compound	symmetry	functional	calculated bandgap [eV]
Lu4N2TeSSe	Cm, monoclinic	vdW-DF-C09	1.1